Calculations on a C atom (bonded to 3 H and C; one of 4 alike) of intact adsorbed SiH2(NEt2)2 on bare CoSi2(111), ending in a Si-Co-Si trilayer (coverage 0.91 per nm²) with RPBE ΔSCF on r2SCAN+rVV10 geometries (remark: its lab check passed, but had no case like this; partly dissociated, with a bond stretched by over 18%; at best metastable, as a reacted form is lower) yield a core-level C 1s binding energy (from the Fermi level, calibrated to one measured line) of 284.54 eV.
With PBEsol ΔSCF on r2SCAN+rVV10 geometries, we obtain for a C atom (bonded to 2 N, and to 3 Ru of the surface) of intact adsorbed 1,3-dimethylimidazol-2-ylidene on pristine Ru(0001) (coverage 0.99 per nm²) (remark: its lab check passed, but had no case like this) a core-level C 1s binding energy (from the Fermi level, calibrated to one measured line) of 285.46 eV.
With PBEsol ΔSCF on r2SCAN+rVV10 geometries, we obtain for a surface C atom (bonded to 3 H and Si; level with the surface's top heavy atom; one of 4 alike) of α-cristobalite SiO2(101) with 2.4 OSiMe3 and 2.4 OH per nm² (remark: its lab check passed, but had no case like this; one of several forms of this termination) a core-level C 1s binding energy (from the vacuum level, calibrated to one measured line) of 289.03 eV.
Calculations on a C atom (in C8H12Pt; bonded to 3 H and Pt) of reacted Pt(MeCp)Me3 (split into C8H12Pt (on Al and Ru), CH3 (on Al and Ru) and H (on Ru)) on clean RuAl(110) (coverage 1.00 per nm²) with r2SCAN ΔSCF on r2SCAN+rVV10 geometries (remark: its lab check passed, but had no case like this; other products may be lower) yield a core-level C 1s binding energy (from the Fermi level, calibrated to one measured line) of 283.30 eV.